At the r2SCAN molecular dynamics level, the recoil ejection of O from the surface of fluorinated monoclinic HfO2(-111), with 18.3 F per nm² (kick 50° from the outward normal at a random open azimuth to the O atom, which has 3 O-Hf bonds to the surface and lies 1.84 Å below the highest atom, 1.31 nm² cell at 0 K, one trajectory after a recoil of 14.48 eV) shows a F_restoring on O at t = 70.88 fs of 0.03 eV/Å and a F_restoring on O at t = 85.28 fs of 0.03 eV/Å.